r²SCAN+rVV10 predicts that Ge5Te6 in R-3m has a rise in the lattice thermal conductivity in r2SCAN at 300 K with one isotope of each element of 1.2 %.